Calculated properties

| Compound | Theory | Remark | Result | experiment |
|---|---|---|---|---|
| Co(0001) [P6₃/mmc] contact to MgBr₂(0001) [P-3m1] | r2SCAN+rVV10 with HSE06 band edges | this method failed a lab check: a barrier's change between two metals on one substrate | E_c − E_F at the interface 1.21 eV; E_F − E_v at the interface 4.24 eV | - |
| SiGe(001)–Os interface | r2SCAN with HSE06 band edges | - | E_c − E_F at the interface 0.634 eV; E_F − E_v at the interface 0.400 eV | - |
| Im-3m Fe(100) on I4/mmm Ca4Bi2O(001) | r2SCAN+rVV10 with HSE06 band edges | this method failed a lab check: a barrier's change between two metals on one substrate | E_c − E_F at the interface 0.403 eV; E_F − E_v at the interface 0.520 eV | - |
| Ta(110)/ZrO₂(001) (tetragonal zirconia type) interface | r2SCAN+rVV10 with HSE06 band edges | - | E_c − E_F at the interface 1.09 eV | - |
| Mn₅Ge₃(0001) [P6₃/mcm] contact to SnS₂(0001) [P-3m1] | r2SCAN+rVV10 with HSE06 band edges | this method failed a lab check: a barrier's change between two metals on one substrate | E_c − E_F at the interface 0.912 eV; E_F − E_v at the interface 1.37 eV | - |
| Co₂Al₉(001) [P2₁/c] contact to GeO₂(100) [P4₂/mnm] | r2SCAN+rVV10 with HSE06 band edges | this method failed a lab check: a barrier's change between two metals on one substrate | E_c − E_F at the interface -0.0469 eV; E_F − E_v at the interface 3.80 eV | - |
| 1L-MoS₂/TiN(100) | r2SCAN+rVV10 with HSE06 band edges | this method failed a lab check: a barrier's change between two contacts, against spectra | E_c − E_F at the interface 0.134 eV; E_F − E_v at the interface 1.94 eV | - |
| Ge(001)–TaSi₂ interface | r2SCAN with HSE06 band edges | - | E_c − E_F at the interface 0.541 eV; E_F − E_v at the interface 0.112 eV | - |
| a-BYO₃ on top of GaN | r2SCAN with hybrid band edges | a learned potential made the glass; this method failed a lab check: barrier for electrons | conduction band offset (CBO, BYO₃ relative to GaN) 2.70 eV | - |
| W(110)/orthorhombic perovskite-type NaTaO₃(120) interface | r2SCAN+rVV10 with HSE06 band edges | - | E_c − E_F at the interface 0.132 eV | - |
| R-3m PdCoO2(01-12) on R-3m CdCN2(11-20) | r2SCAN+rVV10 with HSE06 band edges | this method failed a lab check: a barrier's change between two metals on one substrate | E_c − E_F at the interface 2.20 eV; E_F − E_v at the interface 1.40 eV | - |
| Ni(111)/ZrO₂(001) (tetragonal zirconia type) interface | r2SCAN+rVV10 with HSE06 band edges | - | E_c − E_F at the interface 1.40 eV | Ni on ZrO2: Schottky barrier for electrons 3.2 eV (ALD film on (100) Si, internal photoemission) |
| P63/mmc Tm(10-11) on Pnma Sr2Sn(001) | r2SCAN+rVV10 with HSE06 band edges | this method failed a lab check: a barrier's change between two metals on one substrate; 4f levels left out | E_c − E_F at the interface 0.191 eV; E_F − E_v at the interface 0.337 eV | - |
| P63/mmc Ru(10-10) on Fm-3m BaF2(110) | r2SCAN+rVV10 with HSE06 band edges | this method failed a lab check: a barrier's change between two metals on one substrate | E_c − E_F at the interface 2.70 eV; E_F − E_v at the interface 6.14 eV | - |
| InGaP₂(110)–Pt interface | r2SCAN with HSE06 band edges | this method failed a lab check: a barrier's change between two contacts on one III–V crystal; this method failed a lab check: a barrier's change between two nitrides or other such compounds on Si or Ge | E_c − E_F at the interface 0.992 eV; E_F − E_v at the interface 0.742 eV | - |
| Ti₆O(10-10) [P-31c] contact to GaF₃(01-12) [R-3c] | r2SCAN+rVV10 with HSE06 band edges | this method failed a lab check: a barrier's change between two metals on one substrate | E_c − E_F at the interface 0.688 eV; E_F − E_v at the interface 7.07 eV | - |
| BAs(001)–Be interface | r2SCAN with HSE06 band edges | this method failed a lab check: a barrier's change between two contacts on one III–V crystal; this method failed a lab check: a barrier's change between two nitrides or other such compounds on Si or Ge | E_c − E_F at the interface 1.09 eV; E_F − E_v at the interface 0.672 eV | - |
| P42/mnm RuO2(110) on Fm-3m Li2Te(110) | r2SCAN+rVV10 with HSE06 band edges | this method failed a lab check: a barrier's change between two metals on one substrate | E_c − E_F at the interface 2.72 eV; E_F − E_v at the interface 0.198 eV | - |
| Ni₃N(0001) [P6₃22] contact to Na₂Te(111) [Fm-3m] | r2SCAN+rVV10 with HSE06 band edges | this method failed a lab check: a barrier's change between two metals on one substrate | E_c − E_F at the interface 0.0536 eV; E_F − E_v at the interface 2.67 eV | - |
| V(110)/fluorite-type ThO₂(111) interface | r2SCAN+rVV10 with HSE06 band edges | - | E_c − E_F at the interface 1.67 eV | - |
| CuAl₂(211) [I4/mcm] contact to AlPO₄(10-10) [P3₁21], fit 2 | r2SCAN+rVV10 with HSE06 band edges | this method failed a lab check: a barrier's change between two metals on one substrate | E_c − E_F at the interface 0.809 eV; E_F − E_v at the interface 7.03 eV | - |
| V₃Sn(100) [Pm-3n] contact to LiOH(001) [P4/nmm] | r2SCAN+rVV10 with HSE06 band edges | this method failed a lab check: a barrier's change between two metals on one substrate | E_c − E_F at the interface 1.19 eV; E_F − E_v at the interface 5.00 eV | - |
| LuMg(111) [Pm-3m] contact to BaAgP(0001) [P6₃/mmc] | r2SCAN+rVV10 with HSE06 band edges | this method failed a lab check: a barrier's change between two metals on one substrate | E_c − E_F at the interface 0.312 eV; E_F − E_v at the interface 0.423 eV | - |
| Im-3m V(100) on R-3m CuRhO2(01-12) | r2SCAN+rVV10 with HSE06 band edges | this method failed a lab check: a barrier's change between two metals on one substrate | E_c − E_F at the interface 1.04 eV; E_F − E_v at the interface 1.25 eV | - |
| Ta₂C(10-10) [P-3m1] contact to InN(10-10) [P6₃mc], fit 2 | r2SCAN+rVV10 with HSE06 band edges | this method failed a lab check: a barrier's change between two metals on one substrate | E_c − E_F at the interface -0.734 eV; E_F − E_v at the interface 1.42 eV | - |
| Gd on Si(110) | r2SCAN with HSE06 band edges | 4f levels left out | E_c − E_F at the interface 0.401 eV; E_F − E_v at the interface 0.718 eV | Gd on Si: Schottky barrier for electrons 0.37 eV (n-type; contact is a silicide of the listed metal) |
| AlSb(110)–YAs interface | r2SCAN with HSE06 band edges | this method failed a lab check: a barrier's change between two contacts on one III–V crystal; this method failed a lab check: a barrier's change between two nitrides or other such compounds on Si or Ge | E_c − E_F at the interface 1.18 eV; E_F − E_v at the interface 0.392 eV | - |
| LaRh(001) [Cmcm] contact to LaTaO₄(100) [P2₁/c] | r2SCAN+rVV10 with HSE06 band edges | this method failed a lab check: a barrier's change between two metals on one substrate | E_c − E_F at the interface 0.696 eV; E_F − E_v at the interface 4.30 eV | - |
| YRh₂(110) [Fd-3m] contact to ZnS(110) [F-43m] | r2SCAN+rVV10 with HSE06 band edges | this method failed a lab check: a barrier's change between two metals on one substrate | E_c − E_F at the interface 1.60 eV; E_F − E_v at the interface 1.81 eV | - |
| a-Si₀.₇La₀.₃O₁.₁₃N₀.₄₈ on top of 4H-SiC | r2SCAN with hybrid band edges | a learned potential made the glass; this method failed a lab check: barrier for electrons | conduction band offset (CBO, Si₀.₇La₀.₃O₁.₁₃N₀.₄₈ relative to 4H-SiC) 2.02 eV | - |
| NbC(100) [Fm-3m] contact to Sr₄P₂O(001) [I4/mmm] | r2SCAN+rVV10 with HSE06 band edges | this method failed a lab check: a barrier's change between two metals on one substrate | E_c − E_F at the interface 0.772 eV; E_F − E_v at the interface 1.13 eV | - |
| Ge(110)–Ta interface | r2SCAN with HSE06 band edges | - | E_c − E_F at the interface 0.694 eV; E_F − E_v at the interface -0.0417 eV | Ta on Ge: Schottky barrier for electrons 0.552 eV (n-type, sputtered, no nitrogen) |